First-principles data

Al2In2N3As (space group Pmm2, No. 25); HSE06 hybrid DFT; lowest optical-branch frequency at the BZ center (negative for an imaginary mode) 69.52 cm-1